- BaCa2RuFe2O9 (space group P3m1, no. 156): r2SCAN meta-GGA density 5.431 g/cm³, mean distance to the nearest neighbour 2.073 Å, lattice constant a 5.491 Å, lattice constant c 6.725 Å, mean distance from Ba to its 12 nearest neighbours 2.779 Å, mean distance from Ca to its 12 nearest neighbours 2.730 Å
- Fr3RbCuAg3 (space group Fmmm): r2SCAN meta-GGA density 5.519 g/cm³, mean distance to the nearest neighbour 3.763 Å, lattice constant a 8.821 Å, lattice constant b 12.48 Å, lattice constant c 24.97 Å, mean distance from Ag to its 8 nearest neighbours 3.824 Å
- ordered Ga0.4Al0.6Sb0.4P0.6 (space group Cm, no. 8): HSE06 hybrid DFT density 3.936 g/cm³, mean distance to the nearest neighbour 2.422 Å, lattice constant a 13.45 Å, lattice constant b 4.054 Å, lattice constant c 9.909 Å, β of the conventional cell 119.6 °
- NiPtCu6 (space group P4/mmm, no. 123): r2SCAN meta-GGA density 11.09 g/cm³, mean distance to the nearest neighbour 2.518 Å, mean distance from Pt to its 12 nearest neighbours 2.591 Å, mean distance from Ni to its 12 nearest neighbours 2.533 Å
- ordered PuOI0.75Cl0.25 (space group I4mm, no. 107): DFT (PBEsol) density 8.597 g/cm³, mean distance to the nearest neighbour 2.605 Å, lattice constant a 5.526 Å, lattice constant c 18.43 Å, mean distance from Cl to its 18 nearest neighbours 3.778 Å, mean distance from I to its 18 nearest neighbours 3.884 Å
- Ru3Pd3Al5Ga (space group Cmm2, no. 35): r2SCAN meta-GGA density 8.355 g/cm³, mean distance to the nearest neighbour 2.577 Å, lattice constant a 4.298 Å, lattice constant b 12.90 Å, lattice constant c 5.931 Å, mean distance from Ga to its 14 nearest neighbours 2.789 Å
- Cd4SnSe2Te3 (space group C2): r2SCAN meta-GGA density 6.880 g/cm³, mean distance to the nearest neighbour 2.939 Å, mean distance from Cd to its 6 nearest neighbours 2.990 Å
- HfTiCrSi2 (space group Cmmm, no. 65): DFT (PBEsol) density 7.529 g/cm³, mean distance to the nearest neighbour 2.463 Å, lattice constant a 8.798 Å, lattice constant b 9.124 Å, lattice constant c 3.676 Å, mean distance from Hf to its 15 nearest neighbours 2.954 Å
- ordered Li3PTe1.5Se2.5 (space group P1, no. 1): DFT (PBEsol) density 3.717 g/cm³, mean distance to the nearest neighbour 2.374 Å, lattice constant a 6.614 Å, lattice constant b 7.029 Å, lattice constant c 8.485 Å, mean distance from Se to its nearest neighbour 2.226 Å
- LaRhGa4SiGe (space group P4mm, no. 99): r2SCAN meta-GGA density 6.923 g/cm³, mean distance to the nearest neighbour 2.586 Å, lattice constant a 4.358 Å, lattice constant c 7.846 Å, mean distance from Si to its 5 nearest neighbours 2.525 Å, mean distance from Ge to its 5 nearest neighbours 2.590 Å
- MgAgInS3 (space group Cm): r2SCAN meta-GGA density 3.973 g/cm³, mean distance to the nearest neighbour 2.451 Å, lattice constant a 13.50 Å, lattice constant b 4.052 Å, lattice constant c 5.796 Å, β of the conventional cell 115.2 °
- CoPdHf3Si4 (space group Cm, no. 8): r2SCAN meta-GGA density 9.662 g/cm³, mean distance to the nearest neighbour 2.431 Å, lattice constant a 9.716 Å, lattice constant b 3.972 Å, lattice constant c 7.706 Å, β of the conventional cell 110.0 °
- ordered Sr0.5Ca2.5Sn5 (space group Amm2, no. 38): r2SCAN meta-GGA density 5.282 g/cm³, mean distance to the nearest neighbour 3.119 Å, lattice constant a 10.64 Å, lattice constant b 10.40 Å, lattice constant c 8.381 Å, mean distance from Sr to its 9 nearest neighbours 3.419 Å
- In2TeS (space group Ima2): HSE06 hybrid DFT density 5.391 g/cm³, mean distance to the nearest neighbour 2.805 Å, lattice constant a 6.858 Å, lattice constant b 8.410 Å, lattice constant c 8.317 Å, mean distance from Te to its 2 nearest neighbours 2.816 Å
- Cd3S2O (space group Cc, no. 9): HSE06 hybrid DFT density 5.255 g/cm³, mean distance to the nearest neighbour 2.320 Å, lattice constant a 11.89 Å, lattice constant b 6.955 Å, lattice constant c 7.468 Å, β of the conventional cell 121.3 °
- Hf3ZrS8 (space group Cm): r2SCAN+D3(BJ) density 5.414 g/cm³, mean distance to the nearest neighbour 2.537 Å, lattice constant a 24.50 Å, lattice constant b 3.635 Å, lattice constant c 6.294 Å, β of the conventional cell 104.9 °
- VFeMnGeN (space group Fmmm, no. 69): DFT (PBEsol) (remark: doubtful) density 7.594 g/cm³, mean distance to the nearest neighbour 2.002 Å, lattice constant a 7.314 Å, lattice constant b 7.681 Å, lattice constant c 7.733 Å, mean distance from Fe to its 2 nearest neighbours 1.872 Å
- Zr2ScFe2Cu (space group I4mm, no. 107): r2SCAN meta-GGA density 6.936 g/cm³, mean distance to the nearest neighbour 2.709 Å, lattice constant a 4.437 Å, lattice constant c 19.59 Å, mean distance from Sc to its 13 nearest neighbours 2.897 Å, mean distance from Zr to its 13 nearest neighbours 2.904 Å
- Sc2BiSbO8 (space group Immm): HSE06 hybrid DFT density 6.198 g/cm³, mean distance to the nearest neighbour 2.012 Å, lattice constant a 6.398 Å, lattice constant b 6.641 Å, lattice constant c 6.918 Å, mean distance from Bi to its 6 nearest neighbours 2.091 Å
- Zr3HfTi2Pd6 (space group Cmmm, no. 65): r2SCAN meta-GGA density 9.369 g/cm³, mean distance to the nearest neighbour 2.734 Å, lattice constant a 4.450 Å, lattice constant b 13.37 Å, lattice constant c 7.070 Å, mean distance from Ti to its 8 nearest neighbours 2.683 Å
- ordered Hf0.5Ti0.5Si (space group C2, no. 5): r2SCAN meta-GGA density 7.374 g/cm³, mean distance to the nearest neighbour 2.512 Å, mean distance from Ti to its 7 nearest neighbours 2.693 Å, mean distance from Hf to its 7 nearest neighbours 2.700 Å
- ordered CaTa1.5Nb0.5Ru3 (space group I4mm, no. 107): r2SCAN meta-GGA density 10.65 g/cm³, mean distance to the nearest neighbour 2.722 Å, lattice constant a 4.498 Å, lattice constant c 20.39 Å, mean distance from Nb to its 8 nearest neighbours 2.703 Å, mean distance from Ta to its 8 nearest neighbours 2.702 Å
- PdPt2F9 (space group P321, no. 150): DFT (PBEsol) density 6.229 g/cm³, mean distance to the nearest neighbour 1.986 Å, lattice constant a 5.303 Å, lattice constant c 7.308 Å, mean distance from Pd to its 6 nearest neighbours 2.144 Å, mean distance from Pt to its 6 nearest neighbours 1.989 Å
- Ir5Pt3Ni2 (space group Cm, no. 8): DFT (PBEsol) density 20.14 g/cm³, mean distance to the nearest neighbour 2.608 Å, lattice constant a 21.67 Å, lattice constant b 2.707 Å, lattice constant c 4.688 Å, β of the conventional cell 94.01 °